Q: What does PBEsol give for Zn2Lu2AlGaSe2Te6 (space group P1)?
A: The hole mass (harmonic mean over directions) is 0.776 m_e and the energy of mixing from ZnLuAlSeTe3 and ZnLuGaSeTe3 in the P1 structure is 0.005 meV/atom.

Q: What does LDA give for ordered Cs0.5Rb0.5AuS2 (space group No. 83) (remark: doubtful)?
A: The hole mass (harmonic mean over directions) is 0.723 m_e.

Task: estimate the TM result for FeOsIn6 (space group No. 31) (remark: doubtful: the gap is so narrow that the bands may be inverted).
Answer: hole mass (harmonic mean over directions) 1.024 m_e

Task: estimate the SCAN result for SrCaSb2O2Se3 (space group Cm).
Answer: hole mass (harmonic mean over directions) 0.281 m_e